Crystal & Space group & System & Method & Remark & Result & expt. \\
\hline
rhombohedral LiNiC2O6 & R-3, No. 148 & - & HSEsol & - & highest spin magnetic moment among all atomic sites 1.439 μ_B & - \\
orthorhombic YCrO3 & - & +1.6% uniaxial deformation along [100] & WC & not the ground state & highest spin magnetic moment among all atomic sites 2.541 μ_B & unstrained YCrO3 (orthorhombic perovskite, Pnma): ordered moment = 3 μB (for Cr, neutron diffraction) \\
trigonal SnZrVS6 & P3m1, No. 156 & - & r2SCAN+rVV10 & - & highest spin magnetic moment among all atomic sites 1.375 μ_B & - \\
orthorhombic Cd2FeHgTe4 & Pmm2, No. 25 & +1.5% uniaxial deformation along [010] & HSE06 & - & highest spin magnetic moment among all atomic sites 3.637 μ_B; energy difference ΔE with respect to the unstrained lattice 1.010 meV atom⁻¹; axial stress under uniaxial loading (tensile positive) 0.637 GPa & - \\